Relaxed structures from a DFT study of Mg on Al's site at the perfect basal screw dislocation in AlN (P63mc)

They can include metastable forms and reference structures, such as a clean host or a free molecule. Learned potentials proposed many of the starting structures, and made any amorphous part.

The defect in the perfect supercell (Al287MgN288, charge +1, net moment 0.1 μB), relaxed in r2SCAN:
576
Lattice="16.144 -14.9349 0 16.144 14.9349 0 0 0 12.4276" pbc="T T T"
N 17.938 -12.881 0
Al 14.342 -12.468 0
N 14.345 -10.564 0
N 19.74 -10.557 0
Al 12.55 -9.976 0
Al 17.938 -9.988 0
N 12.555 -8.076 0
N 17.938 -8.084 0
N 23.32 -8.075 0
Al 8.968 -7.485 0
Al 14.348 -7.487 0
Al 19.731 -7.49 0
N 8.97 -5.584 0
N 14.351 -5.587 0
N 19.731 -5.589 0
N 25.111 -5.585 0
Al 7.176 -4.994 0
Al 12.557 -4.997 0
Al 17.938 -4.998 0
Al 23.318 -4.997 0
N 7.179 -3.094 0
N 12.559 -3.097 0
N 17.937 -3.098 0
N 23.316 -3.097 0
N 28.694 -3.094 0
Al 3.61 -2.497 0
Al 8.974 -2.506 0
Al 14.352 -2.508 0
Al 19.73 -2.508 0
Al 25.109 -2.508 0
N 3.729 -0.626 0
N 8.981 -0.606 0
N 14.354 -0.607 0
N 19.73 -0.607 0
N 25.106 -0.607 0
N 30.484 -0.602 0
Mg 1.797 -0.099 0
Al 7.185 -0.022 0
Al 12.561 -0.018 0
Al 17.937 -0.018 0
Al 23.314 -0.018 0
Al 28.692 -0.019 0
N 7.182 1.882 0
N 12.56 1.883 0
N 17.937 1.883 0
N 23.314 1.883 0
N 28.692 1.883 0
Al 3.634 2.47 0
Al 8.976 2.47 0
Al 14.353 2.472 0
Al 19.73 2.472 0
Al 25.107 2.471 0
N 8.973 4.371 0
N 14.352 4.373 0
N 19.731 4.373 0
N 25.11 4.372 0
Al 7.18 4.959 0
Al 12.559 4.961 0
Al 17.938 4.963 0
Al 23.317 4.961 0
N 12.557 6.861 0
N 17.938 6.863 0
N 23.319 6.861 0
Al 8.97 7.449 0
Al 14.35 7.45 0
Al 19.729 7.456 0
N 14.348 9.349 0
N 19.73 9.357 0
Al 12.555 9.94 0
Al 17.938 9.962 0
N 17.939 11.873 0
Al 14.346 12.43 0
N 15.233 -13.049 1.558
Al 17.017 -12.464 1.591
N 11.655 -10.563 1.554
N 17.036 -10.556 1.56
Al 15.235 -9.976 1.555
Al 20.637 -9.976 1.562
N 9.865 -8.074 1.553
N 15.246 -8.076 1.554
N 20.629 -8.077 1.554
Al 11.658 -7.486 1.554
Al 17.041 -7.49 1.553
Al 22.425 -7.487 1.554
N 6.281 -5.585 1.553
N 11.661 -5.586 1.553
N 17.041 -5.589 1.553
N 22.421 -5.587 1.553
Al 9.867 -4.996 1.554
Al 15.248 -4.998 1.553
Al 20.628 -4.998 1.553
Al 26.008 -4.996 1.554
N 4.493 -3.1 1.561
N 9.87 -3.096 1.554
N 15.249 -3.098 1.553
N 20.626 -3.098 1.553
N 26.005 -3.096 1.554
Al 6.286 -2.504 1.557
Al 11.663 -2.507 1.554
Al 17.041 -2.508 1.553
Al 22.419 -2.508 1.554
Al 27.799 -2.507 1.554
N 6.312 -0.605 1.568
N 11.666 -0.607 1.554
N 17.042 -0.607 1.553
N 22.418 -0.607 1.553
N 27.793 -0.606 1.554
Al 4.514 -0.025 1.558
Al 9.873 -0.019 1.554
Al 15.249 -0.018 1.553
Al 20.626 -0.018 1.553
Al 26.002 -0.018 1.553
Al 31.371 -0.024 1.572
N 4.498 1.885 1.56
N 9.871 1.883 1.554
N 15.249 1.883 1.553
N 20.626 1.883 1.553
N 26.003 1.883 1.554
Al 6.293 2.469 1.558
Al 11.664 2.471 1.554
Al 17.041 2.472 1.553
Al 22.419 2.472 1.554
Al 27.796 2.471 1.554
N 6.284 4.371 1.554
N 11.663 4.372 1.554
N 17.041 4.373 1.553
N 22.42 4.373 1.553
Al 9.869 4.96 1.553
Al 15.249 4.963 1.553
Al 20.627 4.963 1.553
Al 26.006 4.96 1.554
N 9.867 6.861 1.554
N 15.248 6.864 1.554
N 20.627 6.863 1.552
Al 11.66 7.45 1.553
Al 17.042 7.456 1.552
Al 22.422 7.45 1.553
N 11.658 9.35 1.553
N 17.042 9.358 1.551
Al 15.244 9.939 1.554
Al 20.631 9.939 1.555
N 15.236 11.835 1.555
Al 17.03 12.438 1.57
N 0.826 -0.625 1.67
N 17.94 -13.049 3.117
Al 14.337 -12.466 3.113
N 14.345 -10.564 3.109
N 19.733 -10.564 3.108
Al 12.55 -9.976 3.108
Al 17.942 -9.976 3.115
N 12.555 -8.075 3.107
N 17.938 -8.076 3.107
N 23.32 -8.075 3.107
Al 8.968 -7.485 3.107
Al 14.348 -7.487 3.109
Al 19.733 -7.487 3.108
N 8.971 -5.585 3.107
N 14.351 -5.587 3.107
N 19.731 -5.588 3.107
N 25.111 -5.585 3.107
Al 7.177 -4.996 3.107
Al 12.557 -4.997 3.107
Al 17.937 -4.998 3.107
Al 23.318 -4.997 3.107
N 7.182 -3.097 3.11
N 12.559 -3.097 3.107
N 17.937 -3.098 3.107
N 23.315 -3.097 3.107
N 28.693 -3.096 3.109
Al 3.59 -2.505 3.108
Al 8.975 -2.507 3.108
Al 14.353 -2.508 3.107
Al 19.73 -2.508 3.107
Al 25.109 -2.508 3.107
N 3.592 -0.602 3.11
N 8.984 -0.607 3.111
N 14.354 -0.607 3.107
N 19.73 -0.608 3.107
N 25.106 -0.607 3.107
N 30.463 -0.605 3.122
Al 1.787 -0.024 3.127
Al 7.193 -0.017 3.115
Al 12.561 -0.018 3.107
Al 17.937 -0.018 3.107
Al 23.313 -0.018 3.107
Al 28.682 -0.018 3.113
N 7.186 1.885 3.112
N 12.56 1.883 3.107
N 17.937 1.883 3.107
N 23.314 1.883 3.107
N 28.689 1.884 3.109
Al 3.592 2.467 3.11
Al 8.978 2.472 3.109
Al 14.353 2.472 3.107
Al 19.73 2.473 3.107
Al 25.107 2.471 3.107
N 8.974 4.373 3.107
N 14.352 4.373 3.107
N 19.731 4.373 3.107
N 25.11 4.372 3.107
Al 7.181 4.96 3.109
Al 12.559 4.961 3.107
Al 17.937 4.963 3.106
Al 23.316 4.961 3.107
N 12.557 6.862 3.107
N 17.937 6.864 3.106
N 23.318 6.861 3.107
Al 8.97 7.449 3.107
Al 14.351 7.451 3.107
Al 19.731 7.45 3.107
N 19.733 9.349 3.108
N 14.349 9.35 3.108
Al 12.554 9.939 3.107
Al 17.939 9.939 3.108
N 17.942 11.835 3.114
Al 14.343 12.431 3.109
N 15.244 -13.052 4.661
Al 17.038 -12.465 4.667
N 11.655 -10.563 4.661
N 17.039 -10.564 4.662
Al 15.244 -9.976 4.662
Al 20.632 -9.976 4.662
N 9.865 -8.074 4.66
N 15.246 -8.076 4.661
N 20.629 -8.076 4.66
Al 11.658 -7.486 4.661
Al 17.04 -7.487 4.661
Al 22.423 -7.486 4.66
N 6.279 -5.584 4.66
N 11.661 -5.586 4.66
N 17.041 -5.587 4.66
N 22.421 -5.586 4.66
Al 9.867 -4.997 4.66
Al 15.248 -4.998 4.66
Al 20.628 -4.998 4.66
Al 26.008 -4.997 4.661
N 4.489 -3.094 4.662
N 9.871 -3.097 4.661
N 15.249 -3.098 4.66
N 20.626 -3.098 4.66
N 26.004 -3.097 4.661
Al 6.283 -2.507 4.661
Al 11.664 -2.508 4.661
Al 17.041 -2.508 4.66
Al 22.419 -2.508 4.66
Al 27.797 -2.507 4.661
N 0.894 -0.605 4.682
N 6.286 -0.606 4.662
N 11.668 -0.607 4.661
N 17.042 -0.607 4.66
N 22.417 -0.607 4.66
N 27.788 -0.607 4.665
Al 4.491 -0.019 4.661
Al 9.876 -0.018 4.663
Al 15.25 -0.018 4.66
Al 20.625 -0.018 4.66
Al 25.999 -0.018 4.662
Al 31.386 -0.023 4.662
N 4.491 1.883 4.662
N 9.873 1.883 4.662
N 15.249 1.883 4.66
N 20.625 1.883 4.66
N 26.002 1.883 4.661
Al 6.284 2.471 4.662
Al 11.665 2.472 4.661
Al 17.042 2.472 4.66
Al 22.418 2.472 4.66
Al 27.795 2.471 4.662
N 6.282 4.372 4.661
N 11.663 4.373 4.66
N 17.042 4.373 4.66
N 22.42 4.372 4.66
Al 9.87 4.961 4.661
Al 15.248 4.962 4.66
Al 20.627 4.961 4.66
Al 26.005 4.961 4.661
N 9.867 6.861 4.661
N 15.247 6.862 4.661
N 20.628 6.861 4.66
Al 11.66 7.45 4.661
Al 17.041 7.451 4.66
Al 22.422 7.45 4.66
N 11.658 9.35 4.661
N 17.04 9.35 4.661
Al 15.246 9.941 4.66
Al 20.63 9.941 4.661
N 15.245 11.842 4.661
Al 17.041 12.431 4.663
N 17.942 -13.049 6.214
Al 14.345 -12.467 6.214
N 14.347 -10.565 6.214
N 19.733 -10.563 6.214
Al 12.553 -9.976 6.214
Al 17.939 -9.976 6.214
N 12.556 -8.075 6.214
N 17.938 -8.076 6.214
N 23.32 -8.074 6.214
Al 8.968 -7.485 6.214
Al 14.349 -7.487 6.214
Al 19.732 -7.487 6.214
N 8.97 -5.585 6.214
N 14.351 -5.587 6.214
N 19.731 -5.587 6.214
N 25.111 -5.585 6.214
Al 7.177 -4.996 6.214
Al 12.558 -4.997 6.214
Al 17.938 -4.998 6.214
Al 23.317 -4.997 6.214
N 7.18 -3.096 6.214
N 12.56 -3.097 6.214
N 17.937 -3.098 6.214
N 23.314 -3.097 6.214
N 28.696 -3.095 6.214
Al 3.589 -2.506 6.214
Al 8.974 -2.507 6.214
Al 14.353 -2.508 6.214
Al 19.73 -2.508 6.214
Al 25.108 -2.508 6.214
N 3.593 -0.605 6.214
N 8.977 -0.606 6.214
N 14.355 -0.607 6.214
N 19.73 -0.607 6.214
N 25.102 -0.607 6.214
N 30.484 -0.605 6.214
Al 1.798 -0.016 6.214
Al 7.183 -0.018 6.214
Al 12.563 -0.018 6.214
Al 17.937 -0.018 6.214
Al 23.312 -0.018 6.214
Al 28.692 -0.019 6.214
N 7.182 1.883 6.214
N 12.562 1.883 6.214
N 17.937 1.883 6.214
N 23.313 1.883 6.214
N 28.694 1.883 6.214
Al 3.592 2.47 6.214
Al 8.975 2.471 6.214
Al 14.354 2.472 6.214
Al 19.73 2.472 6.214
Al 25.106 2.472 6.214
N 8.973 4.372 6.214
N 14.353 4.372 6.214
N 19.731 4.372 6.214
N 25.109 4.373 6.214
Al 7.179 4.96 6.214
Al 12.559 4.962 6.214
Al 17.938 4.962 6.214
Al 23.316 4.961 6.214
N 12.557 6.862 6.214
N 17.938 6.862 6.214
N 23.318 6.861 6.214
Al 8.97 7.449 6.214
Al 14.351 7.452 6.214
Al 19.731 7.451 6.214
N 14.349 9.352 6.214
N 19.732 9.351 6.214
Al 12.555 9.94 6.214
Al 17.938 9.94 6.214
N 17.94 11.838 6.214
Al 14.347 12.43 6.214
N 0.894 -0.605 7.745
N 15.244 -13.052 7.767
Al 17.038 -12.465 7.76
N 11.655 -10.563 7.766
N 17.039 -10.564 7.765
Al 15.244 -9.976 7.766
Al 20.632 -9.976 7.765
N 9.864 -8.074 7.767
N 15.246 -8.076 7.767
N 20.629 -8.076 7.767
Al 11.658 -7.486 7.767
Al 17.039 -7.487 7.766
Al 22.423 -7.486 7.767
N 6.279 -5.584 7.767
N 11.661 -5.586 7.767
N 17.041 -5.587 7.768
N 22.421 -5.586 7.768
Al 9.867 -4.997 7.767
Al 15.248 -4.998 7.767
Al 20.628 -4.998 7.767
Al 26.008 -4.997 7.767
N 4.489 -3.094 7.766
N 9.871 -3.097 7.766
N 15.249 -3.098 7.768
N 20.626 -3.098 7.768
N 26.004 -3.097 7.767
Al 6.283 -2.507 7.767
Al 11.664 -2.508 7.767
Al 17.041 -2.508 7.768
Al 22.419 -2.508 7.768
Al 27.797 -2.507 7.766
N 6.287 -0.605 7.765
N 11.668 -0.607 7.766
N 17.042 -0.607 7.768
N 22.417 -0.607 7.768
N 27.788 -0.607 7.763
Al 4.491 -0.019 7.766
Al 9.876 -0.018 7.765
Al 15.25 -0.018 7.768
Al 20.625 -0.018 7.768
Al 25.999 -0.018 7.766
Al 31.386 -0.022 7.766
N 4.491 1.883 7.766
N 9.873 1.883 7.766
N 15.249 1.883 7.768
N 20.625 1.883 7.768
N 26.002 1.883 7.767
Al 6.284 2.471 7.766
Al 11.665 2.472 7.767
Al 17.042 2.472 7.768
Al 22.418 2.472 7.768
Al 27.795 2.471 7.765
N 6.282 4.372 7.767
N 11.663 4.373 7.767
N 17.042 4.373 7.768
N 22.42 4.372 7.767
Al 9.87 4.961 7.767
Al 15.248 4.962 7.767
Al 20.627 4.961 7.767
Al 26.005 4.961 7.767
N 9.867 6.861 7.767
N 15.247 6.862 7.767
N 20.628 6.862 7.767
Al 11.66 7.45 7.767
Al 17.041 7.451 7.767
Al 22.421 7.45 7.767
N 11.658 9.35 7.767
N 17.04 9.35 7.767
Al 15.247 9.941 7.767
Al 20.63 9.941 7.767
N 15.245 11.842 7.767
Al 17.041 12.431 7.764
N 17.94 -13.049 9.311
Al 14.337 -12.466 9.315
N 14.345 -10.564 9.318
N 19.733 -10.564 9.319
Al 12.55 -9.976 9.319
Al 17.942 -9.976 9.312
N 12.555 -8.075 9.321
N 17.938 -8.076 9.321
N 23.32 -8.075 9.321
Al 8.968 -7.485 9.321
Al 14.348 -7.487 9.319
Al 19.733 -7.487 9.32
N 8.971 -5.585 9.32
N 14.351 -5.587 9.321
N 19.731 -5.588 9.321
N 25.111 -5.585 9.321
Al 7.177 -4.996 9.32
Al 12.557 -4.997 9.321
Al 17.937 -4.998 9.321
Al 23.318 -4.997 9.321
N 7.182 -3.097 9.318
N 12.559 -3.097 9.321
N 17.937 -3.098 9.321
N 23.315 -3.097 9.321
N 28.693 -3.097 9.319
Al 3.59 -2.505 9.32
Al 8.975 -2.507 9.319
Al 14.352 -2.508 9.321
Al 19.73 -2.508 9.321
Al 25.109 -2.508 9.321
N 3.592 -0.602 9.318
N 8.984 -0.607 9.316
N 14.354 -0.607 9.321
N 19.73 -0.608 9.321
N 25.106 -0.607 9.321
N 30.463 -0.605 9.305
Al 1.787 -0.024 9.301
Al 7.193 -0.017 9.312
Al 12.561 -0.018 9.32
Al 17.937 -0.018 9.321
Al 23.313 -0.018 9.321
Al 28.682 -0.017 9.315
N 7.186 1.885 9.316
N 12.56 1.883 9.32
N 17.937 1.883 9.321
N 23.314 1.883 9.321
N 28.689 1.884 9.319
Al 3.592 2.467 9.318
Al 8.978 2.472 9.319
Al 14.353 2.472 9.321
Al 19.73 2.472 9.321
Al 25.107 2.471 9.321
N 8.974 4.373 9.32
N 14.352 4.373 9.321
N 19.731 4.373 9.321
N 25.109 4.372 9.321
Al 7.181 4.96 9.319
Al 12.559 4.961 9.321
Al 17.937 4.963 9.321
Al 23.316 4.961 9.321
N 12.557 6.862 9.321
N 17.937 6.864 9.322
N 23.318 6.861 9.321
Al 8.97 7.449 9.321
Al 14.351 7.451 9.32
Al 19.731 7.45 9.321
N 19.733 9.35 9.32
N 14.349 9.35 9.32
Al 12.554 9.939 9.32
Al 17.939 9.939 9.319
N 17.942 11.835 9.314
Al 14.342 12.431 9.319
Al 17.017 -12.464 10.837
N 0.826 -0.625 10.757
N 15.233 -13.049 10.869
N 11.655 -10.563 10.874
N 17.036 -10.556 10.868
Al 15.235 -9.976 10.873
Al 20.637 -9.976 10.866
N 9.865 -8.074 10.874
N 15.246 -8.076 10.874
N 20.629 -8.077 10.874
Al 11.658 -7.486 10.874
Al 17.041 -7.49 10.875
Al 22.425 -7.487 10.874
N 6.281 -5.585 10.874
N 11.661 -5.586 10.874
N 17.041 -5.589 10.875
N 22.421 -5.587 10.874
Al 9.867 -4.996 10.874
Al 15.248 -4.998 10.874
Al 20.628 -4.998 10.875
Al 26.008 -4.996 10.874
N 4.493 -3.1 10.867
N 9.87 -3.096 10.874
N 15.249 -3.098 10.874
N 20.626 -3.098 10.874
N 26.005 -3.096 10.874
Al 6.286 -2.504 10.871
Al 11.663 -2.507 10.874
Al 17.041 -2.508 10.874
Al 22.419 -2.508 10.874
Al 27.799 -2.507 10.874
N 6.312 -0.605 10.859
N 11.666 -0.607 10.874
N 17.042 -0.607 10.874
N 22.418 -0.607 10.874
N 27.793 -0.606 10.874
Al 4.514 -0.025 10.869
Al 9.873 -0.019 10.873
Al 15.249 -0.018 10.874
Al 20.625 -0.018 10.874
Al 26.002 -0.018 10.874
Al 31.371 -0.024 10.855
N 4.498 1.886 10.867
N 9.871 1.883 10.873
N 15.249 1.883 10.874
N 20.625 1.883 10.874
N 26.003 1.883 10.874
Al 6.293 2.469 10.87
Al 11.664 2.471 10.874
Al 17.041 2.472 10.874
Al 22.418 2.472 10.874
Al 27.796 2.471 10.874
N 6.284 4.371 10.873
N 11.663 4.372 10.874
N 17.041 4.373 10.874
N 22.42 4.373 10.874
Al 9.869 4.96 10.874
Al 15.249 4.963 10.874
Al 20.627 4.963 10.875
Al 26.006 4.96 10.874
N 9.867 6.861 10.874
N 15.248 6.864 10.874
N 20.627 6.863 10.875
Al 11.66 7.45 10.874
Al 17.042 7.456 10.876
Al 22.422 7.45 10.874
N 11.658 9.35 10.874
N 17.042 9.358 10.877
Al 15.244 9.939 10.874
Al 20.631 9.939 10.873
N 15.236 11.835 10.873
Al 17.03 12.438 10.858
